First-principles data

When Ag2SrSiSe2S2 (space group C2) is calculated with DFT-r2SCAN, the mean Bader basin volume (Ag) is 21.3 Å³, the mean Bader basin volume (Sr) is 20.1 Å³, the mean Bader basin volume (Si) is 6.8 Å³, the mean Bader basin volume (Se) is 31.4 Å³ and the mean Bader basin volume (S) is 28.2 Å³.

We ran DFT-r2SCAN on In2BaF8 (space group C2/m) and found that its mean Bader basin volume (Ba) is 21.9 Å³, its mean Bader basin volume (In) is 10.6 Å³ and its mean Bader basin volume (F) is 12.4 Å³.

We ran DFT-r2SCAN on Ga2CoFe (space group P4/mmm) and found that its mean Bader basin volume (Fe) is 12.2 Å³, its mean Bader basin volume (Co) is 12.0 Å³ and its mean Bader basin volume (Ga) is 12.3 Å³.

When IrCoSrP2 (space group I-4m2) is calculated with DFT-r2SCAN, the mean Bader basin volume (Sr) is 18.3 Å³, the mean Bader basin volume (Co) is 11.5 Å³, the mean Bader basin volume (Ir) is 19.1 Å³ and the mean Bader basin volume (P) is 19.4 Å³.

When Mg2ZnF6 (space group P-3m1) is calculated with DFT-r2SCAN, the mean Bader basin volume (Mg) is 4.5 Å³, the mean Bader basin volume (Zn) is 8.9 Å³ and the mean Bader basin volume (F) is 13.9 Å³.

When Fe2NaI8 (space group C2/m) is calculated with r²SCAN+U+rVV10, the mean Bader basin volume (Na) is 9.9 Å³, the mean Bader basin volume (Fe) is 13.9 Å³ and the mean Bader basin volume (I) is 49.2 Å³.

We ran DFT-r2SCAN on Y2CoPdAl4 (space group Amm2) and found that its mean Bader basin volume (Y) is 16.2 Å³, its mean Bader basin volume (Co) is 28.1 Å³, its mean Bader basin volume (Pd) is 31.4 Å³ and its mean Bader basin volume (Al) is 14.0 Å³.

When AuPt9Ni2 (space group P4/mmm) is calculated with DFT-r2SCAN, the mean Bader basin volume (Ni) is 9.8 Å³, the mean Bader basin volume (Pt) is 15.8 Å³ and the mean Bader basin volume (Au) is 15.5 Å³.

When Ca3GeAs4 (space group Pnma) is calculated with r²SCAN+rVV10, the mean Bader basin volume (Ca) is 15.0 Å³, the mean Bader basin volume (Ge) is 17.9 Å³ and the mean Bader basin volume (As) is 33.2 Å³.

When Mn2CaSrO6 (space group Cmmm) is calculated with r²SCAN+U, the mean Bader basin volume (Sr) is 14.2 Å³, the mean Bader basin volume (Ca) is 11.4 Å³, the mean Bader basin volume (Mn) is 6.5 Å³ and the mean Bader basin volume (O) is 11.4 Å³.

When Ag5CuY6 (space group Immm) is calculated with DFT-r2SCAN, the mean Bader basin volume (Y) is 17.2 Å³, the mean Bader basin volume (Cu) is 26.8 Å³ and the mean Bader basin volume (Ag) is 30.0 Å³.

When MnAgO3 (space group P-1) is calculated with r²SCAN+U, the mean Bader basin volume (Ag) is 14.6 Å³, the mean Bader basin volume (Mn) is 6.7 Å³ and the mean Bader basin volume (O) is 11.6 Å³.

We ran r²SCAN+rVV10 on MgBa2P2 (space group Ibam) and found that its mean Bader basin volume (Ba) is 29.5 Å³, its mean Bader basin volume (Mg) is 6.4 Å³ and its mean Bader basin volume (P) is 41.6 Å³.

We ran DFT-r2SCAN on Ga4Au3PtCa2 (space group P-4m2) and found that its mean Bader basin volume (Ca) is 14.2 Å³, its mean Bader basin volume (Pt) is 24.7 Å³, its mean Bader basin volume (Au) is 26.9 Å³ and its mean Bader basin volume (Ga) is 16.1 Å³.

We ran r²SCAN+U on FeAg2Rb3F9 (space group P-3m1) and found that its mean Bader basin volume (Rb) is 24.7 Å³, its mean Bader basin volume (Ag) is 16.1 Å³, its mean Bader basin volume (Fe) is 7.2 Å³ and its mean Bader basin volume (F) is 14.6 Å³.

We ran DFT-r2SCAN on ZnPdZr4 (space group P4/mmm) and found that its mean Bader basin volume (Zr) is 18.4 Å³, its mean Bader basin volume (Pd) is 23.6 Å³ and its mean Bader basin volume (Zn) is 21.0 Å³.

We ran DFT-r2SCAN on CrTa2Ti (space group P4/mmm) and found that its mean Bader basin volume (Ti) is 11.7 Å³, its mean Bader basin volume (Ta) is 19.7 Å³ and its mean Bader basin volume (Cr) is 13.5 Å³.

We ran DFT-r2SCAN on Ga2Ni2La (space group I4/mmm) and found that its mean Bader basin volume (La) is 21.1 Å³, its mean Bader basin volume (Ni) is 16.6 Å³ and its mean Bader basin volume (Ga) is 16.2 Å³.

We ran r²SCAN+rVV10 on SnTl3Na3Cl8 (space group R-3m) and found that its mean Bader basin volume (Na) is 9.3 Å³, its mean Bader basin volume (Tl) is 31.5 Å³, its mean Bader basin volume (Sn) is 22.0 Å³ and its mean Bader basin volume (Cl) is 33.5 Å³.

We ran DFT-r2SCAN on YZrAu4 (space group P4/mmm) and found that its mean Bader basin volume (Y) is 13.9 Å³, its mean Bader basin volume (Zr) is 13.5 Å³ and its mean Bader basin volume (Au) is 22.7 Å³.

We ran r²SCAN+rVV10 on Yb2CaSbBr3 (space group P4/mmm) and found that its mean Bader basin volume (Ca) is 14.4 Å³, its mean Bader basin volume (Yb) is 17.9 Å³, its mean Bader basin volume (Sb) is 46.5 Å³ and its mean Bader basin volume (Br) is 39.6 Å³.

When AuRhSr2 (space group P21/m) is calculated with DFT-r2SCAN, the mean Bader basin volume (Sr) is 20.7 Å³, the mean Bader basin volume (Rh) is 33.8 Å³ and the mean Bader basin volume (Au) is 34.4 Å³.

When Rh2NbYSb2 (space group Pmn21) is calculated with DFT-r2SCAN, the mean Bader basin volume (Y) is 15.2 Å³, the mean Bader basin volume (Nb) is 15.6 Å³, the mean Bader basin volume (Rh) is 21.6 Å³ and the mean Bader basin volume (Sb) is 26.6 Å³.

When La2IrCu3 (space group Fmmm) is calculated with DFT-r2SCAN, the mean Bader basin volume (La) is 21.8 Å³, the mean Bader basin volume (Ir) is 27.0 Å³ and the mean Bader basin volume (Cu) is 18.2 Å³.